Simulation summary

formula  symmetry  functional  calculated least direct gap [eV]
Ca3CdO4  Imm2, orthorhombic  HSE06  3.72